Computed values

1. rhombohedral BaHfSe3 (space group R-3c): HSE06 computed band gap 1.48 eV